DFT results

a collision-limit estimate on PBE0-D3(BJ) gives the gas-phase reaction Ag(hfac)(CNMe) → Ag(hfac) + CNMe (CNMe: methyl isocyanide, hfac: hexafluoroacetylacetonato) (remark: not checked against measurements) a log10 of the upper limit to the high-pressure-limit rate constant (s⁻¹) at 200 °C of 0.3, a log10 of the upper limit to the high-pressure-limit rate constant (s⁻¹) at 300 °C of 3.2 and a log10 of the upper limit to the high-pressure-limit rate constant (s⁻¹) at 400 °C of 5.3.